Simulation summary

rev-vdW-DF2 run on solid C4H14B2Cl6N2Si2 (SMILES C[Si](C)(Cl)[NH+]1[B-](Cl)(Cl)[NH+]([Si](C)(C)Cl)[B-]1(Cl)Cl), molecular crystal, space group Pbca, 4 formula units per primitive cell (remark: this method missed its lab check on differences between like compounds; probably too high, as the crystal has no thermal expansion or disorder) finished: sublimation entropy ΔS_sub at 298 K and 1 bar = 229 J/(mol K)
rev-vdW-DF2 run on sublimation 1/2 Rh2(C11H19N2)4(s) → RhC22H38N4(g) (C11H19N2 has SMILES CC(C)(C)c1cc(C(C)(C)C)[n-]n1), crystal of discrete molecules packed in C2/c, 2 f.u. in the primitive cell (remark: this method missed its lab check on differences between like compounds; probably too high, as the crystal has no thermal expansion or disorder) finished: sublimation entropy ΔS_sub at 298 K and 1 bar = 322 J/(mol K)